Computed values

Cu diffusion within the Σ5 symmetric tilt grain boundary with (310) boundary plane and [001] tilt axis in fcc Au by r²SCAN (remark: this method missed its lab check) → segregation energy, E_seg, with respect to the most stable bulk site in Au (negative for attraction) -0.23 eV